DFT results

compound; space group; system; functional; strain perpendicular to the (0001) plane [%]
RuCo2Ni2Si10; R3m; -3.6% biaxial strain in the (0001) plane; DFT-r2SCAN; 3.335
ZnS (zinc sulfide); P63mc, no. 186; under biaxial strain of +1% in the (0001) plane; DFT-r2SCAN; -0.568
CuO; R3m; +1.6% biaxial strain in the (0001) plane; DFT-r2SCAN; -1.876
TaSiC2; P3m1, no. 156; under biaxial strain of +1.6% in the (0001) plane; DFT-r2SCAN; -1.089